Pt2NiPdGe2 (P-4m2, tetragonal) by MACE-MPA-0 (machine-learned potential) => lowest optical phonon frequency at Γ (imaginary shown as negative) 37.25 cm⁻¹
FeNbF6 (Fm-3m), at 3 GPa by GGA-PBEsol => mean density of states in a window of roughly ±0.2 eV centred on E_F 0.562 states/eV per atom, spin polarization near the Fermi level -100 %, largest on-site spin moment 3.495 μ_B
MnGaO3 (P63/mmc, hexagonal) by HSE => calculated electronic band gap 0.00 eV
Ga4Al4Te3SeS4 (P3m1, trigonal) by HSE06+D3 => calculated electronic band gap 1.79 eV
Ni3In (P63/mmc) by SevenNet-0 (machine-learned potential) => average volume per atom 13.1 Å³ per atom
Y4S3O4 (Amm2, orthorhombic), under 4.5 GPa by vdW-DF-cx => average electron effective mass 0.37 m₀
LiScTe2 (Pnnm, orthorhombic) by r²SCAN => calculated electronic band gap 0.77 eV
GaBP2 (P3m1, trigonal) by GGA-PBEsol => average volume per atom 15.6 Å³ per atom
MnIrCoAl (P4/nmm, tetragonal), uniaxial strain ε = +0.8% along [001] by PBEsol+DMFT => largest lasting magnetic moment of any d shell in the paramagnetic regime 3.484 μ_B, largest instantaneous d-shell magnetic moment 3.665 μ_B
pyrite PtN2 by HSE => calculated lowest direct band-gap energy E_dir 2.933 eV, direction-averaged hole mass m_h (harmonic mean) 0.288 m₀
Ni3ZnAl2 (P4/mmm, tetragonal) by HSE => mean density of states in a window of roughly ±0.2 eV centred on E_F 0.289 states/eV per atom
Pd6NiBi (P4/mmm, tetragonal) by PET-OMat-S (machine-learned potential) => elastic constant C44 49.36 GPa, ν_H 0.386, v_L (polycrystal) 3.973 km/s, polycrystalline shear wave velocity 1.715 km/s, elastic-constant Debye temperature T_D 229.0 K
In2Ga4AlSb7 (R3m, rhombohedral), +4.5% (11-20) biaxial strain by GGA-PBEsol => strain energy per atom 34.06 meV per atom, mean in-plane stress σ_∥ (positive = tensile) 3.819 GPa
MoFeGa (Imm2, orthorhombic), spin-parallel state by GGA-PBEsol => mean density of states in a window of roughly ±0.4 eV centred on E_F 0.732 states/eV per atom, largest on-site spin moment 0.000 μ_B
Mg4SnSiO8 (P3m1, trigonal) by r²SCAN => ΔH_f -2.69 eV atom⁻¹
HfVBr6 (P-31m, trigonal), 120° spin spiral by HSE06+D3(BJ) => calculated electronic band gap 2.33 eV